DFT results

Task: estimate the optB86b-vdW on r2SCAN geometries result for Sb migration by the vacancy mechanism in Ru [P63/mmc] (on Ru's site, paired with a vacancy of Ru) (remark: not checked against measurements).
Answer: E_m in the (001) plane 2.49 eV, upper bound on the migration barrier for three-dimensional diffusion 2.49 eV, highest transition-state energy among the impurity hops, referenced to the ground-state impurity–vacancy complex 0.83 eV and impurity–vacancy binding energy (positive if attractive) 0.69 eV

Q: What does RPBE give for diffusion of the pair of substitutional Cl and a vacancy on Si sites in bulk NiSi2 (remark: the same calculation in r2SCAN missed its lab check)?
A: The diffusion barrier is 1.55 eV.

Task: estimate the r2SCAN result for boundary diffusion of the substitutional-Cl/Ir-site-vacancy pair along the Σ3 (112) symmetric tilt boundary with [1-10] tilt axis in CsCl-type IrAl (remark: not checked against measurements; a path might leave an antisite behind; a lower path may exist).
Answer: E_m along [11-1] 5.81 eV, lowest activation energy for migration along the boundary minus that in the bulk 0.22 eV and migration barrier in the easiest direction minus the bulk's, plus the segregation energy -1.36 eV

Q: What does PBEsol on r2SCAN geometries give for Mg migration by the interstitial mechanism in Mo2N [I41/amd] (remark: not checked against measurements; the host's order may not be its lowest; the perfect host can distort, which makes this less sure; a lower path may be missing)?
A: The 3D migration barrier is 0.60 eV and the solution energy at the highest saddle point, relative to bulk Mg is 6.50 eV.